| Compound | Space group | Case | Functional | Remark | Result |
|---|---|---|---|---|---|
| SrC₂O₄·H₂O | P-1 | - | r²SCAN | - | bulk modulus 22 GPa |
| ZnMn3Fe8O16 | R3m | - | r2SCAN+U | - | energy above hull 0.0 meV/atom; density 5.02 g/cm³ |
| MgO2 | Pa-3 | electrons | r2SCAN + SOC | - | Seebeck coefficient at 300 K (doping 1e+18 per cm³) -826 μV/K; Seebeck coefficient at 300 K (doping 1e+19 per cm³) -627 μV/K; Seebeck coefficient at 300 K (doping 1e+20 per cm³) -429 μV/K; Seebeck coefficient at 300 K (doping 1e+21 per cm³) -234 μV/K |
| AgGa(SeO₄)₂ | C2/m | - | r²SCAN | - | strongest infrared line 778 cm-1; strongest infrared line's intensity 1658 km/mol; total infrared intensity 5998 km/mol; highest polar longitudinal frequency 966 cm-1 |
| Ag2ZnFeF7 | Imma | - | r2SCAN+U | - | highest phonon frequency 589 cm-1; mean phonon frequency 227 cm-1; Debye temperature of the mean phonon frequency 435 K; widest phonon gap 0 cm-1; zero point energy 42.2 meV/atom; isochoric specific heat at 298 K 0.515 J/(g K) |
| pyrite-type osmium disulfide | Pa-3 | p-type conduction | r2SCAN + SOC | The undoped crystal's own electrons and holes change the coefficient by 10 μV/K or more up to 10²⁰ per cm³ at 300 K, up to 10²¹ at 600 K and up to 10²¹ at 900 K, and the second set's often at heavier doping and lower temperature too. Those values, of which some even have their sign reversed, hang on the gap, and on giving electrons and holes the same relaxation time. r2SCAN usually makes a gap too narrow. HSE06 gives these bands a gap of 0.67 eV | highest power factor over relaxation time (300 K) 17 ×10¹⁰ W/(m K² s); highest power factor over relaxation time (600 K) 31 ×10¹⁰ W/(m K² s); highest power factor over relaxation time (900 K) 24 ×10¹⁰ W/(m K² s) |
| Ga₂Se₂S | Cc | - | r²SCAN | - | powder d 14.6 pm/V; largest d with pump and harmonic polarised alike 24.0 pm/V; Miller ratio 0.101 pm/V |
| silver selenite (Ag₂SeO₃) | P2₁/c | p-type conduction | r2SCAN + SOC | - | Seebeck coefficient at 900 K (doping 1e+18 per cm³) 848 μV/K; Seebeck coefficient at 900 K (doping 1e+19 per cm³) 649 μV/K; Seebeck coefficient at 900 K (doping 1e+20 per cm³) 451 μV/K; Seebeck coefficient at 900 K (doping 1e+21 per cm³) 254 μV/K |